Simulation summary

Crystal  Symmetry  Case  Functional  Remark  Result
B8 magnesium telluride  -  hole transport  r2SCAN with spin–orbit coupling  The undoped crystal's own electrons and holes change the coefficient by 10 μV/K or more up to 10¹⁸ per cm³ at 900 K, and the second set's often at heavier doping and lower temperature too. Those values hang on the gap, and on giving electrons and holes the same relaxation time. r2SCAN usually makes a gap too narrow. HSE06 gives these bands a gap of 1.24 eV  thermoelectric power at 600 K and a carrier density of 1e+18 cm⁻³ 597 μV K⁻¹; thermoelectric power at 600 K and a carrier density of 1e+19 cm⁻³ 400 μV K⁻¹; thermoelectric power at 600 K and a carrier density of 1e+20 cm⁻³ 217 μV K⁻¹; thermoelectric power at 600 K and a carrier density of 1e+21 cm⁻³ 80 μV K⁻¹
half-Heusler ScNiBi  F-43m  electrons  HSE06 with spin–orbit coupling  -  thermoelectric power at 600 K and a carrier density of 1e+18 cm⁻³ -12 μV K⁻¹; thermoelectric power at 600 K and a carrier density of 1e+19 cm⁻³ -91 μV K⁻¹; thermoelectric power at 600 K and a carrier density of 1e+20 cm⁻³ -248 μV K⁻¹; thermoelectric power at 600 K and a carrier density of 1e+21 cm⁻³ -97 μV K⁻¹
monoclinic O6 Sc3 Y1  No. 11  hole transport  HSE06 with spin–orbit coupling  -  thermoelectric power at 600 K and a carrier density of 1e+18 cm⁻³ 642 μV K⁻¹; thermoelectric power at 600 K and a carrier density of 1e+19 cm⁻³ 444 μV K⁻¹; thermoelectric power at 600 K and a carrier density of 1e+20 cm⁻³ 248 μV K⁻¹; thermoelectric power at 600 K and a carrier density of 1e+21 cm⁻³ 70 μV K⁻¹
orthorhombic As1 Cu1 S4 Sn1  No. 74  hole transport  HSE06 with spin–orbit coupling  -  thermoelectric power at 600 K and a carrier density of 1e+18 cm⁻³ 650 μV K⁻¹; thermoelectric power at 600 K and a carrier density of 1e+19 cm⁻³ 502 μV K⁻¹; thermoelectric power at 600 K and a carrier density of 1e+20 cm⁻³ 306 μV K⁻¹; thermoelectric power at 600 K and a carrier density of 1e+21 cm⁻³ 121 μV K⁻¹
SrBiGaO4  Cmcm  holes  r2SCAN with spin–orbit coupling  -  thermoelectric power at 600 K and a carrier density of 1e+18 cm⁻³ 742 μV K⁻¹; thermoelectric power at 600 K and a carrier density of 1e+19 cm⁻³ 544 μV K⁻¹; thermoelectric power at 600 K and a carrier density of 1e+20 cm⁻³ 348 μV K⁻¹; thermoelectric power at 600 K and a carrier density of 1e+21 cm⁻³ 161 μV K⁻¹
hexagonal Ag1 Ge1 La3 S7  No. 173  hole transport  r2SCAN with spin–orbit coupling  -  thermoelectric power at 600 K and a carrier density of 1e+18 cm⁻³ 687 μV K⁻¹; thermoelectric power at 600 K and a carrier density of 1e+19 cm⁻³ 489 μV K⁻¹; thermoelectric power at 600 K and a carrier density of 1e+20 cm⁻³ 294 μV K⁻¹; thermoelectric power at 600 K and a carrier density of 1e+21 cm⁻³ 112 μV K⁻¹
tetragonal Ag1 Ga1 Ge1 Se4  No. 82  n-type carriers  r2SCAN with spin–orbit coupling  -  thermoelectric power at 600 K and a carrier density of 1e+18 cm⁻³ -384 μV K⁻¹; thermoelectric power at 600 K and a carrier density of 1e+19 cm⁻³ -201 μV K⁻¹; thermoelectric power at 600 K and a carrier density of 1e+20 cm⁻³ -107 μV K⁻¹; thermoelectric power at 600 K and a carrier density of 1e+21 cm⁻³ -82 μV K⁻¹
mullite-type Bi₂Al₄O₉  -  hole transport  r2SCAN with spin–orbit coupling  -  thermoelectric power at 600 K and a carrier density of 1e+18 cm⁻³ 739 μV K⁻¹; thermoelectric power at 600 K and a carrier density of 1e+19 cm⁻³ 541 μV K⁻¹; thermoelectric power at 600 K and a carrier density of 1e+20 cm⁻³ 345 μV K⁻¹; thermoelectric power at 600 K and a carrier density of 1e+21 cm⁻³ 164 μV K⁻¹
orthorhombic Ba1 N2 O2 Si2  No. 60  hole transport  HSE06 with spin–orbit coupling  -  thermoelectric power at 600 K and a carrier density of 1e+18 cm⁻³ 689 μV K⁻¹; thermoelectric power at 600 K and a carrier density of 1e+19 cm⁻³ 491 μV K⁻¹; thermoelectric power at 600 K and a carrier density of 1e+20 cm⁻³ 297 μV K⁻¹; thermoelectric power at 600 K and a carrier density of 1e+21 cm⁻³ 136 μV K⁻¹
monoclinic arsenic pentasulfide  No. 15  n-type carriers  HSE06 with spin–orbit coupling  -  thermoelectric power at 600 K and a carrier density of 1e+18 cm⁻³ -683 μV K⁻¹; thermoelectric power at 600 K and a carrier density of 1e+19 cm⁻³ -486 μV K⁻¹; thermoelectric power at 600 K and a carrier density of 1e+20 cm⁻³ -294 μV K⁻¹; thermoelectric power at 600 K and a carrier density of 1e+21 cm⁻³ -118 μV K⁻¹
tetragonal Cl5 Rb1 Sn2  No. 140  n-type carriers  HSE06 with spin–orbit coupling  -  thermoelectric power at 600 K and a carrier density of 1e+18 cm⁻³ -619 μV K⁻¹; thermoelectric power at 600 K and a carrier density of 1e+19 cm⁻³ -422 μV K⁻¹; thermoelectric power at 600 K and a carrier density of 1e+20 cm⁻³ -236 μV K⁻¹; thermoelectric power at 600 K and a carrier density of 1e+21 cm⁻³ -119 μV K⁻¹
ScGa3N4  Cm  holes  r2SCAN with spin–orbit coupling  -  thermoelectric power at 600 K and a carrier density of 1e+18 cm⁻³ 760 μV K⁻¹; thermoelectric power at 600 K and a carrier density of 1e+19 cm⁻³ 561 μV K⁻¹; thermoelectric power at 600 K and a carrier density of 1e+20 cm⁻³ 364 μV K⁻¹; thermoelectric power at 600 K and a carrier density of 1e+21 cm⁻³ 177 μV K⁻¹
NdAsO4  I41/a  electrons  r2SCAN with spin–orbit coupling  -  thermoelectric power at 600 K and a carrier density of 1e+18 cm⁻³ -700 μV K⁻¹; thermoelectric power at 600 K and a carrier density of 1e+19 cm⁻³ -503 μV K⁻¹; thermoelectric power at 600 K and a carrier density of 1e+20 cm⁻³ -317 μV K⁻¹; thermoelectric power at 600 K and a carrier density of 1e+21 cm⁻³ -152 μV K⁻¹
monoclinic Cu2 Ge1 O3  No. 9  n-type carriers  r2SCAN with spin–orbit coupling  The undoped crystal's own electrons and holes change the coefficient by 10 μV/K or more up to 10¹⁸ per cm³ at 300 K, up to 10¹⁹ at 600 K and up to 10²⁰ at 900 K, and the second set's often at heavier doping and lower temperature too. Those values hang on the gap, and on giving electrons and holes the same relaxation time. r2SCAN usually makes a gap too narrow. HSE06 gives these bands a gap of 1.53 eV  thermoelectric power at 600 K and a carrier density of 1e+18 cm⁻³ -246 μV K⁻¹; thermoelectric power at 600 K and a carrier density of 1e+19 cm⁻³ -260 μV K⁻¹; thermoelectric power at 600 K and a carrier density of 1e+20 cm⁻³ -159 μV K⁻¹; thermoelectric power at 600 K and a carrier density of 1e+21 cm⁻³ -43 μV K⁻¹
hexagonal ordered Ga₀.₅Al₀.₅Te  No. 187  hole transport  r2SCAN with spin–orbit coupling  The undoped crystal's own electrons and holes change the coefficient by 10 μV/K or more up to 10¹⁸ per cm³ at 900 K, and the second set's often at heavier doping and lower temperature too. Those values hang on the gap, and on giving electrons and holes the same relaxation time. r2SCAN usually makes a gap too narrow. HSE06 gives these bands a gap of 1.10 eV  thermoelectric power at 600 K and a carrier density of 1e+18 cm⁻³ 479 μV K⁻¹; thermoelectric power at 600 K and a carrier density of 1e+19 cm⁻³ 286 μV K⁻¹; thermoelectric power at 600 K and a carrier density of 1e+20 cm⁻³ 115 μV K⁻¹
rhombohedral O12 W1 Y6  No. 148  hole transport  r2SCAN with spin–orbit coupling  -  thermoelectric power at 600 K and a carrier density of 1e+18 cm⁻³ 823 μV K⁻¹; thermoelectric power at 600 K and a carrier density of 1e+19 cm⁻³ 624 μV K⁻¹; thermoelectric power at 600 K and a carrier density of 1e+20 cm⁻³ 426 μV K⁻¹; thermoelectric power at 600 K and a carrier density of 1e+21 cm⁻³ 227 μV K⁻¹